First-principles data

compound	functional	impurity segregation energy from the bulk [eV]	change in electron barrier height (ΔΦB,n) [eV]
P for Si in the film (site 2, with 4 Co and 2 Si as neighbours) at a contact of amorphous Co0.50Si0.50 on Si, sample 1	HSE06 + spin-orbit coupling	-0.6	0.01
Ga for Si in plane 3 (site 1, with 4 Si as neighbours) at a contact of amorphous Ti0.50Si0.50 on Si, sample 2	r2SCAN (our DFT code, on VASP's structure, k points: 4)	-1.06	0.250
B_Si at the a-Ti0.50Si0.50/Si contact (plane 3, site 1, 4 Si neighbours, wide sample 1)	HSE06 (VASP, unrelaxed)	-1.18	0.213
P-for-Ge substitution at plane 3, site 3 (3 Ge + 1 Si coordination) in a-Ti0.33(Si,Ge)0.67-on-Si0.5Ge0.5 contact sample 3	HSE06 + spin-orbit coupling	-0.4	-0.840
sulfur dopant replacing germanium at site 8 of atomic plane 5 (coordinated by 1 Ge and 3 Si) at the interface between Si0.5Ge0.5 and amorphous Ti0.50(Si,Ge)0.50, wide sample 3	HSE06 + spin-orbit coupling	-0.7	-0.655
P substituting for Si in atomic layer 2 of the interface between amorphous Ti0.50Si0.50 and Si (site 2, coordinated by 1 Ti and 4 Si, sample 7)	HSE06 + spin-orbit coupling	-0.81	-0.160
Sb substituting for Si in atomic layer 1 of the interface between amorphous Ti0.50Si0.50 and Si (site 3, coordinated by 4 Ti and 2 Si, sample 7)	r2SCAN (VASP, unrelaxed)	-1.25	-0.092
As-on-Ge substitutional defect with 6 Ti and 1 Ge neighbours in the amorphous Ti0.50(Si,Ge)0.50 overlayer on Si0.5Ge0.5 (contact sample 9, site 8)	HSE06 + spin-orbit coupling	-1.54	0.044
B-for-Ge substitution at plane 4, site 3 (2 Ge + 2 Si coordination) in a-Ti0.50(Si,Ge)0.50-on-Si0.5Ge0.5 contact sample 1	r2SCAN (our DFT code, unrelaxed, k points: 4)	-0.22	0.787